* CdPt$_{2}$Si$_{2}$ (C2/m): DFT-r2SCAN DOS near E$_{F}$ (about ±0.2 eV) 0.306 states/eV per atom
* HgSbAs (R3m): DFT-PBEsol mean atomic volume 25.8 Å³ per atom